First-principles data

Q: What does r2SCAN molecular dynamics give for the recoil ejection of HfF from the surface of rearranged form of amorphous HfO2 with F, then modified (O replaced by 2 F: 1.7 per nm²) (simulated at 0 K in a 1.19 nm² cell, one trajectory: HfF (5 Hf-O and 2 Hf-F bonds to the surface, Hf 3.35 Å below the highest atom) kicked as a whole along the outward normal with 18.64 eV, the departing fragment being the kicked atoms plus any ligands held on them, less any that have broken away) (remark: may be off, as the trajectory didn't conserve energy well; a learned potential made the glass)?
A: The highest inward force on the departing fragment is 6.72 eV/Å and the elevation gain of the outgoing fragment where the pull-back force peaks is 0.93 angstrom.

Q: What does r2SCAN molecular dynamics give for the recoil ejection of Si from the surface of NH2- and NH-bearing amorphous Si3N4 in reconstructed form, with HF added at 3.4 per nm² (kick along the outward normal to the Si atom and not to its ligands, which has 3 Si-N and 1 Si-F bonds to the surface or its ligands and lies 2.02 Å below the highest atom, 1.16 nm² cell at 0 K, one trajectory after a recoil of 19.0 eV, the departing fragment being the kicked atoms with any ligands that hung on them, less any that have broken away) (remark: a learned potential made the glass)?
A: The highest inward force on the departing fragment is 6.12 eV/Å and the elevation gain of the outgoing fragment where the pull-back force peaks is 0.34 angstrom.